DFT results

## H atom adsorbed on bare GaN(10-10), surface coverage 1.01 /nm²
r²SCAN+rVV10 results
shortest bond from adsorbate H to surface N: 1.02 Å